Simulation summary

We ran r2SCAN+rVV10 on the reaction O-H* + WF6 → O-WF5* + HF (first ligand exchange) on α-quartz SiO₂(101̄0) terminated by vicinal silanols at 7.6 per nm² (1.31 nm² cell) and found that its zero-point energy correction to the activation energy from the adsorbed state is -0.05 eV, its ZPE correction to the transition state energy, referenced to the separated reactants is -0.04 eV, its change in the pre-reaction adsorption energy on including ZPE is 0.01 eV and its ΔZPE of reaction (separated reactants → separated products) is -0.10 eV.